SrLaMn2Sn2 [P4mm, No. 99]; r2SCAN; rigidity modulus: 32 GPa; Young's modulus E: 79 GPa
DySF [P4/nmm]; r²SCAN+rVV10 with independent particles and HSE06's gap, at 589 nm (remark: 4f levels left out); Δn at 589 nm (for hν < direct E_g): 0.246; real part of the refractive index at 589 nm (provided the direct gap exceeds the photon energy): 2.43
Mg3B5C [P-62m, No. 189]; r2SCAN; minimum over directions of the phonon-limited resistivity ρ at room temperature (r2SCAN, with SOC correction if any): 4.47 uOhm cm
ZnIn22SnO32 [R3m, No. 160]; r²SCAN+rVV10; ratio of the two largest principal plasma energies (smaller/larger): 0.89; solar absorption efficiency of a flat surface: 74 %; T_vis (daylight, 200 nm thick film): 9 %; localised surface plasmon Q factor (−ε_1/ε_2) for 555 nm light: 0.00; reflectivity R(λ = 555 nm): 7 %; polarization-dependent reflectance difference (555 nm): 0 points
V2Mo3H (112) [I-4m2, No. 119]; r2SCAN; work function Φ: 4.05 eV
phosphorus oxynitride (PON) [I-43m, No. 217]; r2SCAN; average volume per atom: 18.3 A^3/atom
TlSrMg3V3O12 [C2/c], temperature: 300; Boltzmann equation in PET-MAD, on a structure that the potential relaxed and DFT didn't; ratio of coherences' conductivity κ_C to total lattice thermal conductivity at room temperature (Boltzmann equation, machine-learned force field): 38.86 %; 4-phonon scattering normalised by total scattering for heat-transporting modes at room temperature (phonon Boltzmann equation, MLFF): 6.0 %; thermal-conductivity-weighted median phonon mean free path at room temperature from the BTE with a machine-learning interatomic potential: 4.3 nm; κ_lat (a axis, 300 K, MLIP-BTE): 1.49 W/m·K; b-axis lattice thermal conductivity at room temperature (machine-learned interatomic potential, phonon BTE): 1.23 W/m·K; phonon thermal conductivity along the c axis at room temperature from the BTE with an ML potential: 1.95 W/m·K
ruthenium monoboride (RuB) [P63/mmc, No. 194], (11-23) facet; r2SCAN; work function Φ: 4.74 eV